m-ZrO₂, N_O–Ca_Zr pair, energetically preferred configuration in each charge state by DFT-HSE06 (remark: the supercell may bias an open shell's anisotropy; not checked against measurements) -> formation energy shift per percent of tensile biaxial (001) strain, q = +2, at EF = EV -106 meV/%, ∂E_form/∂ε for [100] uniaxial loading with free lateral relaxation, tensile strain positive, charge +2, Fermi energy at the VBM -105 meV/%
Si transport along the coincidence interface of Rh(111) with SiO₂(0001) (α-quartz, O-terminated), periodic interface cell with 13:4 surface cells, 13.9° between the lattices, SiO₂ strain -1.5% × -1.5% by DFT-r2SCAN (remark: this method missed its lab check; an idealized interface) -> energy of substitutional Si relative to the lowest-energy Si configuration there 0.00 eV, ΔE(Si_Rh–V_Rh) vs. the lowest-energy Si configuration there 2.10 eV